RuGa2 [Fddd] by HSE06 => calculated band gap Eg 0.6 eV; vs measured: band gap 0.42 eV (thermal gap)
tetragonal Mg2Cr8Ir4Pd9Ag [P4/mmm, no. 123] by HSE06 => calculated band gap Eg 0.0 eV
tetragonal In3Al3SiS8 [P4_222, no. 93] by HSE06 => calculated band gap Eg 1.0 eV
Be4Se3S [P63mc] by HSE06 => calculated band gap Eg 4.2 eV